Computed values

Task: estimate the DFT-r2SCAN result for the Zr4Fe4Si7 (110) surface (I4/mmm) (slab: large).
Answer: adsorption energy E_ads of N at the r2SCAN level -2.84 eV

Task: estimate the DFT-r2SCAN result for the (11-24) surface of LaPdAs (P63/mmc).
Answer: γ_surf 1.03 J m-2